Simulation summary

wurtzite GaN with 25% Sr and 25% Ge on the cation sublattice, relaxed lattice parameters and positions (zero stress), one Ga24Sr12Ge12N48 SQS, no configurational averaging
functional: DFT-HSE06
remark: not checked against measurements
clamped static relative permittivity perpendicular to the c axis: 12.30
static dielectric tensor component ε33 at fixed strain: 13.40

wurtzite AlN with 25% Zn and 25% Hf on the cation sublattice, relaxed lattice parameters and positions (zero stress), one Al24Zn12Hf12N48 SQS, no configurational averaging
functional: DFT (LDA)
clamped static relative permittivity perpendicular to the c axis: 10.72
static dielectric tensor component ε33 at fixed strain: 17.74

wurtzite AlN with 8.33% B and 8.33% Gd on the cation sublattice, relaxed lattice parameters and positions (zero stress), one Al40B4Gd4N48 SQS, no configurational averaging
functional: DFT-r2SCAN
clamped static relative permittivity perpendicular to the c axis: 9.50
static dielectric tensor component ε33 at fixed strain: 10.87

wurtzite GaN doped with Sc (50% of all cation sites), with the dopants filling adjacent c-planes in sequence, variable-cell relaxation to zero stress, Ga24Sc24N48 supercell
functional: r2SCAN+rVV10
remark: not checked against measurements
clamped static relative permittivity perpendicular to the c axis: 11.40
static dielectric tensor component ε33 at fixed strain: 12.40

wurtzite AlN with 12.5% In and 12.5% Gd on the cation sublattice, relaxed lattice parameters and positions (zero stress), one Al36In6Gd6N48 SQS, no configurational averaging
functional: DFT-r2SCAN
clamped static relative permittivity perpendicular to the c axis: 9.49
static dielectric tensor component ε33 at fixed strain: 11.51

magnesium-doped wurtzite BeO (8.33% of cation sites), relaxed lattice parameters and positions (zero stress), one Be44Mg4O48 SQS, no configurational averaging
functional: DFT-r2SCAN
remark: not checked against measurements
clamped static relative permittivity perpendicular to the c axis: 7.02
static dielectric tensor component ε33 at fixed strain: 8.05
high-frequency dielectric constant perpendicular to the c axis: 2.94
ε∞,∥: 2.99

yttrium-doped wurtzite Al0.75Sc0.25N (8.33% of cation sites), (0001)-oriented film at -2% biaxial strain, single Al32Sc12Y4N48 special quasirandom structure
functional: DFT-PBEsol
remark: not checked against measurements
clamped static relative permittivity perpendicular to the c axis: 10.10
static dielectric tensor component ε33 at fixed strain: 12.94

gadolinium-doped wurtzite GaN (8.33% of cation sites), (0001)-oriented film at +3% biaxial strain, single Ga44Gd4N48 special quasirandom structure
functional: DFT-r2SCAN
remark: not checked against measurements
clamped static relative permittivity perpendicular to the c axis: 11.41
static dielectric tensor component ε33 at fixed strain: 12.34

wurtzite GaN with 16.7% Zn and 16.7% Si on the cation sublattice, (0001)-oriented film at +2% biaxial strain, single Ga32Zn8Si8N48 special quasirandom structure
functional: DFT-r2SCAN
remark: not checked against measurements
clamped static relative permittivity perpendicular to the c axis: 10.89
static dielectric tensor component ε33 at fixed strain: 11.18

Y-substituted wurtzite Zn0.67Mg0.33O (cation-site fraction 8.33%) with compensating cation vacancies (cation-site fraction 4.17%), relaxed lattice parameters and positions (zero stress), one Zn26Mg16Y4O48 SQS, no configurational averaging
functional: DFT-PBEsol
remark: not checked against measurements
clamped static relative permittivity perpendicular to the c axis: 9.20
static dielectric tensor component ε33 at fixed strain: 11.27

As-doped wurtzite Al0.67Sc0.33N (4.17% anion substitution), relaxed lattice parameters and positions (zero stress), one Al32Sc16N46As2 SQS, no configurational averaging
functional: DFT-HSE06
clamped static relative permittivity perpendicular to the c axis: 9.81
static dielectric tensor component ε33 at fixed strain: 12.61

gadolinium-doped wurtzite GaN (4.17% of cation sites), relaxed lattice parameters and positions (zero stress), one Ga46Gd2N48 SQS, no configurational averaging
functional: r2SCAN+rVV10
remark: not checked against measurements
clamped static relative permittivity perpendicular to the c axis: 9.89
static dielectric tensor component ε33 at fixed strain: 10.99

w-BeO, at its own relaxed lattice constants
functional: DFT-PBEsol
remark: not checked against measurements
clamped static relative permittivity perpendicular to the c axis: 6.85
static dielectric tensor component ε33 at fixed strain: 7.66
high-frequency dielectric constant perpendicular to the c axis: 3.12
ε∞,∥: 3.19

scandium-doped wurtzite AlN (33.3% of cation sites), relaxed lattice parameters and positions (zero stress), one Al32Sc16N48 SQS, no configurational averaging
functional: DFT-PBEsol
clamped static relative permittivity perpendicular to the c axis: 9.97
static dielectric tensor component ε33 at fixed strain: 13.91

wurtzite AlN with 8.33% Mg and 8.33% Hf on the cation sublattice, (0001)-oriented film at +1% biaxial strain, single Al40Mg4Hf4N48 special quasirandom structure
functional: DFT-PBEsol
remark: not checked against measurements
clamped static relative permittivity perpendicular to the c axis: 9.01
static dielectric tensor component ε33 at fixed strain: 11.98

yttrium-doped wurtzite GaN (8.33% of cation sites), (0001)-oriented film at -2% biaxial strain, single Ga44Y4N48 special quasirandom structure
functional: r2SCAN+rVV10
remark: not checked against measurements
clamped static relative permittivity perpendicular to the c axis: 9.68
static dielectric tensor component ε33 at fixed strain: 11.12